Calculated properties

Ga dangling bond (backed by two As and one O) with an added Cl near the Al2O3/cation-terminated In0.5Ga0.5As(001) interface, in the In0.5Ga0.5As layer, 0.3 Å from its lower cation-terminated (001) boundary with Al2O3 (interface 2) by r2SCAN meta-GGA (remark: one site in one model; shallow levels aren't counted; a lower structure may be missing; the passivant also bonds to other atoms) => q (E_VBM ≤ E_F ≤ E_CBM, In0.5Ga0.5As) 0.00 e